Calculated properties

| Formula | Space group | System | Method | Remark | Result |
|---|---|---|---|---|---|
| polar orthorhombic (Pca21) Hf0.5Zr0.5O2 with Al on 12.5% of the cation sites, Ce on 6.25% of the cation sites and compensating vacancies on 3.12% of the O sites | - | stress-free, one quasi-random Hf13Zr13Al4Ce2O62 cell, single domain, axis 1 the long one and 3 along the polarization as counted from fluorite | LDA | not checked against measurements | elastic constant C11 338 GPa; elastic constant C22 351 GPa; elastic constant C33 361 GPa; elastic constant C23 120 GPa; elastic constant C13 118 GPa; elastic constant C12 143 GPa |
| Mg-doped polar orthorhombic Hf0.5Zr0.5O2 (Pca2₁) with Mg on 6.25% of cation sites and charge-compensating vacancies on 3.12% of O sites | - | (111) film, +2% biaxial strain, Hf15Zr15Mg2O62 SQS cell, single domain, axis 1 = long axis, axis 3 ∥ P (fluorite reference) | PBEsol | not checked against measurements | piezoelectric constant d33,f of a clamped film (along its normal) 3.90 pm/V |
| SOCl2 adsorption complex on an isolated two-dimensional MoS2 single layer | - | coverage 0.72 × 10¹⁴ cm⁻², molecular state | r2SCAN+rVV10 | - | deformation energy of the surface 0.00 eV; deformation energy of the adsorbate 0.00 eV; interaction energy of the deformed adsorbate and surface -0.36 eV; nonlocal dispersion term of the adsorption energy -0.26 eV; zero-point energy change on adsorption 0.01 eV; highest harmonic wavenumber of the adsorbate 1263 cm-1 |
| polar o-phase (Pca21) ZrO2 (001) film with 6 layers of metal ions and vacuum on both sides | - | 1 by 2 cell, polar axis c, positive face gains 3 F⁻ and negative face has as many O swapped out for F per 53 Å² cell | HSE06 on r2SCAN+rVV10 geometries | not checked against measurements; includes the effect of the field from its faces' net charge; rough, as the bare film leaves this phase | energy change from the bare film (per pair of charges put on the faces, taking up HF and giving off H2O, negative if favorable) -2.393 eV |
| gas-phase ion-pair formation e⁻ + SiHMeCl → SiMeCl⁺ + H⁻ + e⁻ | - | - | ωB97M-V//ωB97X-D3(BJ) | not checked against measurements | thermochemical threshold energy at 0 K 10.09 eV |
| OH-covered amorphous SiO2 (4.1 nm⁻²) | - | etch step (*O)3Si(OH) + HCl(g) → (*O)2SiCl(OH) + *OH (HCl breaking the Si-O back bond), 1.45 nm² cell, Si site starting with 1.59, 1.61, 1.64 and 1.65 Å bonds to O | rev-vdW-DF2//r2SCAN+rVV10 | r2SCAN+rVV10 missed its lab check on barriers; one patch of a glass that a learned potential made; one site of one small amorphous model; the surface is metastable, as it has a lower form | activation barrier (from the adsorbed state) 1.24 eV; transition-state energy (relative to the separated reactants) 0.77 eV; reverse barrier 0.20 eV |
| monoclinic InGaZnO4 | No. 10 | Ga on the Zn site next to an O vacancy defect, ordered cation arrangement, at the O site with 2 Ga and 2 Zn nearest neighbours, mean distance 1.99 Å, net magnetization 1 μB in charge state +2 and 0 μB in charge state +1, metastable structure in charge state +2 | r2SCAN | one charge is never the lowest (negative U); the pair isn't bound at some charges | mass-weighted displacement ΔQ between the charge states (+2/+1) 4.71 amu^½ Å; largest displacement of an atom between the charge states (+2/+1) 0.28 Å |
| Si(001)-2×1 with adsorbed H on all spectator sites | - | gain peak (mostly the symmetric Si-H stretch of SiH2 bonded to Cl and Si) in the infrared difference spectrum (after less before, reacting groups only, field normal to the surface, 20 cm-1 line width) of the step SiH2Cl2(g) → SiH2Cl* + Cl* (at the two atoms of one dimer (bare Si and bare Si)), cell covering 2.4 square nanometres | r2SCAN+rVV10 | not checked against measurements; this method's intensities are noisy on Si and Ge, and weak ones by twofold or more; the product may have lower forms | infrared intensity gained (per cell, as that of one line of the same height) 5.1 km/mol |
| reaction Cu(P(CH3)3)(acac)* → Cu(acac)* + P(CH3)3* on Al-terminated θ-CuAl2(001) | - | acac: acetylacetonate | harmonic transition-state theory on r2SCAN+rVV10//rev-vdW-DF2 | the same calculation in rev-vdW-DF2 missed its lab check on barriers; the barrier may be far too high, as the path may not begin at the reactant's lowest pose | log10 of the reaction probability per collision from the gas (300 °C) 0.0 |
| Al(N(CH3)2)I2* → Al(N(CH3)2)I* + I* on the Al/Sc-terminated Al3Sc(111) surface | - | - | harmonic transition-state theory on rev-vdW-DF2 | this method missed its lab check on barriers | log10 of the forward rate constant in s⁻¹ (200 °C) 11.2; log10 of the forward rate constant in s⁻¹ (300 °C) 11.4; log10 of the forward rate constant in s⁻¹ (400 °C) 11.5; log10 of the backward rate constant in s⁻¹ (300 °C, per site at unit coverages) 10.5; log10 of the reaction probability per collision from the gas (300 °C) 0.0 |
| gaseous AuBr2 | - | name: gold dibromide | ωB97M-V//ωB97X-D3(BJ) | - | change in the anion's energy on relaxing from the neutral's geometry -0.11 eV |
| the gas-phase dissociative electron attachment e⁻ + CBr3I → CBr2I⁻ + Br | - | - | ωB97M-V//ωB97X-D3(BJ) | not checked against measurements | thermochemical threshold energy at 0 K -0.12 eV |
| OH-terminated α-Al2O3(0001) with a bridging-OH coverage of 15.3 per nm² | - | reaction O-H* + CoCp2 → O-Co(C5H5)* + CpH (first ligand exchange), cell cross-section 1.37 nm² parallel to the surface | r2SCAN+rVV10 | not checked against measurements | adsorption energy before reaction (negative if bound) -0.77 eV; reaction energy (from the separated reactants to the adsorbed products, before desorption) 1.10 eV |
| aqueous Sn-O scission with HBr as the etching species (Sn(OH)3-OSn(OH)3 cluster for SnO2) | - | pathway with the new ligand coordinating to the metal first, 3 additional explicit waters, preformed etchant complex at 1 mol/L | r2SCAN-D4/SMD//B3LYP-D4 | this method missed its lab check; the change with temperature is unreliable; the metal has fewer neighbors than in many solids, so may react far more easily than its film; the metal may hold too few waters; ωB97M-V's barriers on metals are below measured ones; forms with a further bridge, which can be much lower, were left out | log10 of the Eyring rate per bond in s⁻¹ (80 °C, 1 mol/L of preassociated etchant) 5.6 |
| In-Ga-Zn oxide (amorphous, 10:1:1 metal atomic ratio) | - | In atom (bonded to 5 O; 3.11 Å from the defect) at interstitial H (charge -1; as H on metal; nearest metals In at 1.9 Å, In at 2.0 Å, Ga at 2.8 Å, Ga at 3.0 Å and In at 3.1 Å) | HSE06 on r2SCAN geometries | such values missed their lab check, which had only other elements; a learned potential made the glass; usually not the lowest form at this charge | quadrupole coupling C_Q of ¹¹⁵In 151 MHz |
| a free-standing (100) film of 6 cation layers cut from non-polar orthorhombic (Pbcn) Hf0.5Zr0.5O2 | - | indexed on a 4.9 × 5.7 × 5.2 Å cell, Hf and Zr in alternate planes, at +1.5% biaxial strain, bare | HSE06 on r2SCAN+rVV10 geometries | not checked against measurements | surface energy (mean of both faces, relative to the equally strained crystal) 1.75 J/m²; energy relative to the bulk monoclinic (P21/c) phase without strain 642.2 meV per cation; energy of the equally strained crystal that it was cut from relative to the bulk monoclinic (P21/c) phase without strain 87.5 meV per cation; magnitude of the difference between its faces' vacuum levels 0.00 eV |